Computed values

[ωB97M(2)//PBE0-D3(BJ)] gas-phase reaction Al(CH3)2I → Al(CH2)I + CH4 (remark: the same calculation in ωB97M-V missed its lab check on main-group barriers): activation enthalpy at 298 K (one step) = 341.3 kJ/mol
[CCSD(T)//PBE0-D3(BJ)] gas-phase reaction ZnCl(OMe) → ZnHCl + HCHO (remark: not checked against measurements): activation enthalpy at 298 K (one step) = 153.7 kJ/mol
[r2SCAN-D4//ωB97X-D3(BJ)] gas-phase reaction RuO4 + Si(OH)(CH3)(OSiH3)2 → RuO3(OSi(CH3)(OSiH3)2)(OH), second reactant: a molecular model of a silanol beside a methyl; surface modeled: a low-k organosilicate (remark: not checked against measurements): activation enthalpy at 298 K (from separated reactants, singlet path) = 95.6 kJ/mol
[PBE0-D3(BJ)//ωB97X-D3(BJ)] protolytic elimination of HF from WOF4 + HI to form WOF3I in the gas phase (remark: the same calculation in ωB97M-V missed its lab check on activation energies): activation enthalpy at 298 K (from separated reactants, singlet path) = 50.5 kJ/mol
[ωB97M-V//ωB97X-D3(BJ)] gas-phase metathesis Ni(C3H5)(C5H5) + SiH2Cl2 → NiH(C5H5) + SiHCl2CH2CHCH2 (remark: not checked against measurements; part of the path wasn't followed, so the barrier may be higher): activation enthalpy at 298 K (from separated reactants, singlet path) = 75.6 kJ/mol
[ωB97M-V//ωB97X-D3(BJ)] the gas-phase reaction Si(CH3)3(N(CH3)2) + Si(OOH)(OSiH3)3 → Si(CH3)3(OOSi(OSiH3)3) + HN(CH3)2, second reactant: a molecular model of a hydroperoxide; surface modeled: silica (remark: not checked against measurements; part of the path wasn't followed, so the barrier may be higher): activation enthalpy at 298 K (from separated reactants, singlet path) = -9.2 kJ/mol
[r2SCAN-D4//PBE0-D3(BJ)] gas-phase reaction HfI4 + NH3 → HfI3(NH2) + HI (remark: not checked against measurements; the saddle lies below the separated products; the barrier from the reactants' complex may be much higher): activation enthalpy at 298 K (one step, from separated reactants) = 53.7 kJ/mol
[PW6B95-D3(BJ)//ωB97X-D3(BJ)] formation of RuH(CH3O)(tmm)(CO)2 from Ru(tmm)(CO)2 and CH3OH via gas-phase oxidative addition, tmm: trimethylenemethane (remark: the same calculation in ωB97M-V missed its lab check on activation energies): activation enthalpy at 298 K (from separated reactants, singlet path) = 99.9 kJ/mol
[ωB97M-V//PBE0-D3(BJ)] the gas-phase reaction MoF6 + SiH4 → MoHF5 + SiH3F (remark: not checked against measurements): activation enthalpy at 298 K (one step, from separated reactants) = 92.3 kJ/mol, Gibbs energy of activation at 298 K and 1 bar (one step, from separated reactants) = 132 kJ/mol, Gibbs energy of activation at 500 K and 1 bar (one step, from separated reactants) = 160 kJ/mol, Gibbs energy of activation at 700 K and 1 bar (one step, from separated reactants) = 188 kJ/mol
[ωB97M-V//PBE0-D3(BJ)] gas-phase reaction cyclo[CH2CHCHCH2CHCHCHCH] → cyclo[CHCHCHCHCHCHCHCH] + H2 (remark: this method missed its lab check on main-group barriers): activation enthalpy at 298 K (one step) = 304.9 kJ/mol
[CCSD(T)//ωB97M-V] the gas-phase reaction Ag(OEt) → Ag(OH) + C2H4 (remark: not checked against measurements): activation enthalpy at 298 K (one step) = 197.2 kJ/mol
[PBE0-D3(BJ)] gas-phase reaction Ga(NMe2)3 + H2S → Ga(NMe2)2(SH) + HNMe2 (remark: not checked against measurements; the reactants first form a complex; the barrier from the reactants' complex may be much higher): activation enthalpy at 298 K (one step, from separated reactants) = -16.1 kJ/mol, activation entropy at 298 K and 1 bar (one step, from separated reactants) = -154 J/(mol K)
[ωB97M-V//PBE0-D3(BJ)] gas-phase reaction PH2(vinyl) → PH3 + C2H2 (remark: not checked against measurements): activation enthalpy at 298 K (one step) = 324.3 kJ/mol, Gibbs energy of activation at 298 K and 1 bar (one step) = 326 kJ/mol, Gibbs energy of activation at 500 K and 1 bar (one step) = 326 kJ/mol, Gibbs energy of activation at 700 K and 1 bar (one step) = 327 kJ/mol
[ωB97M(2)//PBE0-D3(BJ)] gas-phase reaction Si(OMe)4 + NH3 → Si(NH2)(OMe)3 + MeOH (remark: not checked against measurements; the barrier from the reactants' complex may be much higher): activation enthalpy at 298 K (one step, from separated reactants) = 120.0 kJ/mol
[PW6B95-D3(BJ)//ωB97X-D3(BJ)] gas-phase conversion of Sn(CH3)4 to Sn(SiH3)(CH3)3 via silylation by SiH4 with release of CH4 (remark: not checked against measurements): activation enthalpy at 298 K (from separated reactants, singlet path) = 261.7 kJ/mol
[ωB97M-V//PBE0-D3(BJ)] gas-phase reaction TaCl5 + H2O → TaCl4(OH) + HCl (remark: not checked against measurements; the barrier from the reactants' complex may be much higher): activation enthalpy at 298 K (one step, from separated reactants) = 5.1 kJ/mol, Gibbs energy of activation at 298 K and 1 bar (one step, from separated reactants) = 47 kJ/mol, Gibbs energy of activation at 500 K and 1 bar (one step, from separated reactants) = 75 kJ/mol, Gibbs energy of activation at 700 K and 1 bar (one step, from separated reactants) = 103 kJ/mol